First-principles data

Crystal, Space group, Case, Functional, Remark, Result
Ir, Fm-3m, "C-F pair (interstitial C and F off-centre on a vacant Ir site), 108-site supercell", r²SCAN, "not checked against measurements; may include binding to the vacancy beside F; the interaction reaches far, so further shells and periodic images may matter", "binding energy (of the most stable configuration found, positive if they attract) 1.458 eV"
Ru, "Fm3̄m, No. 225", "in uniaxial strain normal to (111), lateral lattice held", r²SCAN, -, longitudinal modulus (at small strain) 673 GPa
protonolysis reaction GeH₂(OH)₂(g) + H₂O(g) → GeH(OH)₃(g) + H₂(g), -, -, r2SCAN-D4//ωB97X-D3(BJ), the same calculation in ωB97M-V missed its lab check on activation energies, "activation enthalpy at 298 K (from separated reactants, singlet path) 128.3 kJ/mol"
pseudomorphic Si0.5Ge0.5 on Si(001), -, Ge atom (bonded to 4 Si at 2.38 to 2.40 Å; 3.9 Å from the defect's centre; 0.7 Å into the Si0.5Ge0.5 from the interface) at a Si vacancy (charge 0; 2.0 Å into the Si from the interface) in a stack, PBEsol ΔSCF on HSE06 geometries, atoms' shifts narrowly missed their lab check; one small model of the interface, core-level Ge 2p binding-energy shift (relative to the mean line inside the Si0.5Ge0.5 without the defect) -0.11 eV; initial-state part of the Ge 2p shift (relative to the mean line inside the Si0.5Ge0.5 without the defect) -0.08 eV; final-state (screening) part of the Ge 2p shift (relative to the mean line inside the Si0.5Ge0.5 without the defect) -0.03 eV
"free-standing ZrO₂ slab (parent phase: monoclinic P21/c, orientation: (001), cation layers: 6)", -, "2×1 cell, bare, doped with 1 Sr for Zr and 1 O vacancy per 54 Å² cell, dopants in the outermost cation layer", r2SCAN on r2SCAN+rVV10 geometries, not checked against measurements, solution energy (taking up rock-salt SrO and giving off monoclinic ZrO2) -1.002 eV per Sr; change on doping in the vacuum-level step (face near the dopants minus far face) -1.79 eV
hydroxyl-terminated hexagonal La₂O₃(0001) with a surface OH density of 10.0 nm⁻², -, "N atom (in C8H20N2OTa; bonded to 2 C and Ta) of the adsorbed product of the step O-Ta(NtBu)(NEt2)2* + H2O → O-Ta(NtBu)(NEt2)(OH)* + HNEt2 (earlier: Ta(NtBu)(NEt2)3 binds at O-H and loses NEt2 as HNEt2), coverage 0.83 per nm²", r2SCAN on r2SCAN+rVV10 geometries, "one of several forms of this termination; the surface is metastable, as it has a lower form; the product may have lower forms; a little less sure, as it converged slowly", "Bader charge of N (with the core hole, counting its charge) -1.19 e; adsorbate's gain of Bader electrons with the core hole (which overstates the charge transfer) 0.18"
h-BN, -, "(Mg_{B}–Vac_{N}) defect complex, at the measured lattice, charge -2, atom: B with 2 N at 1.49 to 1.62 Å and 1 B at 1.86 Å, 1.2 Å from the defect", r²SCAN, the vacancy's electrons may be shared out unevenly, Bader charge of B (ground state) 0.94 e; change in the Bader charge of B (from the perfect crystal) -1.28 e
amorphous In-Ga-Zn-O (In:Ga:Zn = 2:1:1), -, "Ga atom (bonded to 4 O; 3.72 Å from the defect) at interstitial H (charge -1; as a hydroxyl; nearest metals Zn at 2.6 Å, In at 2.7 Å, In at 3.0 Å, In at 3.1 Å and In at 3.1 Å)", r²SCAN, "such values missed their lab check; a learned potential made the glass; metals trap two of the electrons, and in HSE06 such forms are almost never as stable as charge +1; includes a lasting rearrangement of the glass; the sign means little, as η is near 1", quadrupole coupling C_Q of ⁷¹Ga -10.8 MHz; field-gradient asymmetry η 0.93
Re(0001) clean surface, -, "reaction H2 → H* + H* (dissociative adsorption), 1.05 nm² cell", RPBE//r2SCAN+rVV10, r2SCAN+rVV10 missed its lab check on barriers, activation barrier (from the adsorbed state) 0.07 eV; transition-state energy (relative to the separated reactants) -0.13 eV; reverse barrier 1.05 eV
monoclinic ZrO₂, -, "Tc_{Zr}, net spin 2 μB at charge -3 and 1 μB at charge -4, in a metastable form at charge -4", r²SCAN, "one charge is never the lowest (negative U); the spin is unsure; one charge would lose its carrier to a band; the host also self-traps holes; from an extrapolated curve; such barriers missed their lab check, and real ones can be far lower", Marcus capture barrier (hole capture at charge -4) 2.38 eV
InSb-I, -, "Pd_{In}, in the growth that favours it most, with chemical potentials relative to the elements of -0.9 eV for Pd and -0.33 eV for In", r2SCAN+rVV10 with HSE06 band edges, an unsure finite-size correction; not checked against measurements, formation energy with Fermi level at valence band top (charge 0) 2.33 eV; formation energy with Fermi level in mid gap 2.33 eV
"4H-SiC(0001̄) with a full H monolayer on the surface C atoms, after 12.2 nm⁻² of the H have been replaced by Cl", -, "removal of one surface atom as SiCl(g), 0.98 nm² cell", HSE06//r2SCAN+rVV10, "not checked against measurements; a rebuilt layer, which a real surface needn't reach; an upper bound; on the hexagonally stacked one of this polytype's two terraces", "removal energy (at the easiest site found, with any ligands taken from the surface) 6.15 eV"